Simulation summary

HSE06 hybrid DFT run on RbNaPu2Cl8 in P2/m, monoclinic finished: theoretical least direct gap = 3.64 eV
HSE06 hybrid DFT run on SrCrO4 in I41/amd, tetragonal finished: theoretical least direct gap = 3.86 eV, theoretical band gap with spin-orbit coupling = 3.86 eV [lab value: SrCrO4 (P21/c): band gap = 2.44 eV]
r2SCAN+rVV10 run on Cs5IF4 in C2/m, monoclinic finished: theoretical least direct gap = 3.91 eV, theoretical band gap with spin-orbit coupling = 3.80 eV
HSE06 hybrid DFT run on Tl3Ni2CoF9 in P-3m1, trigonal finished: theoretical least direct gap = 4.54 eV, theoretical band gap with spin-orbit coupling = 4.48 eV
HSE06 hybrid DFT run on C10H13Cl3CoN4 in Cc, monoclinic finished: theoretical least direct gap = 3.79 eV
r2SCAN+rVV10 run on AlGeSe in R-3m, rhombohedral finished: theoretical least direct gap = 1.21 eV
HSE06 hybrid DFT run on Fe3V5O16 in P2, monoclinic finished: theoretical least direct gap = 1.07 eV
HSE06 hybrid DFT run on CsTl2InF6 in R-3m, rhombohedral finished: theoretical least direct gap = 5.67 eV, theoretical band gap with spin-orbit coupling = 5.49 eV, theoretical least direct gap with spin-orbit coupling = 5.52 eV
HSE06 hybrid DFT run on CH5MnO4P in Pnma, orthorhombic finished: theoretical least direct gap = 5.20 eV
HSE06 hybrid DFT run on Sc3Ga5O12 in Ia-3d, cubic finished: theoretical least direct gap = 5.45 eV, theoretical band gap with spin-orbit coupling = 5.45 eV
HSE06 hybrid DFT run on Rb3Bi5Cu2S10 in Pnnm, orthorhombic finished: theoretical least direct gap = 1.53 eV, theoretical band gap with spin-orbit coupling = 1.08 eV, theoretical least direct gap with spin-orbit coupling = 1.08 eV
HSE06 hybrid DFT run on BaBi2CoO2(PO4)2 in P21/c finished: theoretical least direct gap = 4.12 eV, theoretical band gap with spin-orbit coupling = 3.60 eV
HSE06 hybrid DFT run on YAlTe3 in Ama2, orthorhombic finished: theoretical least direct gap = 1.65 eV, theoretical band gap with spin-orbit coupling = 1.42 eV, theoretical least direct gap with spin-orbit coupling = 1.45 eV
HSE06 hybrid DFT run on K2Hg3Br8 in C2/m, monoclinic finished: theoretical least direct gap = 3.65 eV, theoretical band gap with spin-orbit coupling = 3.34 eV, theoretical least direct gap with spin-orbit coupling = 3.52 eV
HSE06 hybrid DFT run on TlAgPuCl6 in P-31c, trigonal finished: theoretical least direct gap = 1.53 eV
HSE06 hybrid DFT run on CaAlCl5 in C2/c, monoclinic finished: theoretical least direct gap = 6.43 eV, theoretical band gap with spin-orbit coupling = 6.42 eV
HSE06 hybrid DFT run on Li2SrNpSe4 in P2/m, monoclinic finished: theoretical least direct gap = 2.05 eV
HSE06 hybrid DFT run on Cu2O in P21/m, monoclinic finished: theoretical least direct gap = 0.65 eV, theoretical band gap with spin-orbit coupling = 0.35 eV, theoretical least direct gap with spin-orbit coupling = 0.64 eV [lab value: Cu2O (cuprite, Pn-3m): band gap = 2.1 eV; Cu2O (phase not stated): band gap = 2.1 eV (low temperature, from exciton series, optical absorption)]
HSE06 hybrid DFT run on C16H20O in P-1, triclinic finished: theoretical least direct gap = 5.28 eV, theoretical band gap with spin-orbit coupling = 5.26 eV
r2SCAN+rVV10 run on K3Ce2AcS6 in C2/m, monoclinic finished: theoretical least direct gap = 1.01 eV, theoretical band gap with spin-orbit coupling = 0.97 eV
HSE06 hybrid DFT run on InGa2PaCl8 in P2/m, monoclinic finished: theoretical least direct gap = 2.16 eV, theoretical band gap with spin-orbit coupling = 1.97 eV, theoretical least direct gap with spin-orbit coupling = 1.99 eV
HSE06 hybrid DFT run on Rb2FeSe2 in Ibam, orthorhombic finished: theoretical least direct gap = 2.89 eV
HSE06 hybrid DFT run on CsAc2F7 in Cmmm, orthorhombic finished: theoretical least direct gap = 7.64 eV, theoretical band gap with spin-orbit coupling = 7.41 eV, theoretical least direct gap with spin-orbit coupling = 7.41 eV
HSE06 hybrid DFT run on ErTmO2S in P3m1, trigonal (remark: 4f levels left out) finished: theoretical least direct gap = 4.28 eV